Simulation summary

r2SCAN meta-GGA gives ScMgAu2 in P4/mmm a calculated density of 10.38 g/cm^3, a mean NN distance of 2.888 angstrom, an a of 3.301 angstrom, a unit-cell edge length c of 6.802 angstrom and a ⟨d⟩ from the Sc site to its 14 NNs of 3.079 angstrom.